DFT results

According to transition-state theory on rev-vdW-DF2//r2SCAN+rVV10 (no better than guessing on published processes), the initial uptake of tricarbonyl(cycloheptatriene)molybdenum after the inhibitor (dimethylamino)trimethylsilane (100 Pa; a layer with a one-molecule gap in each cell wherever it stays) on bare Mo(110) versus amorphous Si3N4 with 4.3 NH2 and 4.3 NH per nm² (precursor at 10 Pa) (remark: this method missed its lab check on sticking probabilities; first steps on ideal surfaces, not a film's selectivity; one patch of a glass that a learned potential made; the slab has a lower form; this approach missed its lab check on selectivity; uptake on Mo(110) may be too high) has a log10 of the uptake selectivity for Mo(110) over Si3N4 (ratio of rates) at 150 °C of 15.4, a log10 of the uptake selectivity for Mo(110) over Si3N4 (ratio of rates) at 250 °C of 13.5 and a log10 of the uptake selectivity for Mo(110) over Si3N4 (ratio of rates) at 350 °C of 12.2.